Q: What does PBEsol (partly with r2SCAN force constants) + T-matrix and Boltzmann transport give for Pb on Ga's site in zinc-blende GaAs (F-43m) (charge +1, no free-carrier scattering, 1e20 defects/cm³) (remark: the same calculation in r2SCAN missed its lab check on dopants that give free carriers; from a small supercell, whose images affect the defect strongly)?
A: The lattice thermal conductivity at 300 K (with only the defect's mass change) is 21.5 W/(m K).